Computed values

rev-vdW-DF2 gives PF3 adsorbed on Ni-terminated δ-Ni2Si(100) (axes b < a < c) precovered with 8.6 SiCl per nm² (slab cell with a surface area of 1.05 nm²) (remark: the layer rearranges into a lower form than its reference) a F-P bond length of the adsorbed species of 1.59 Å.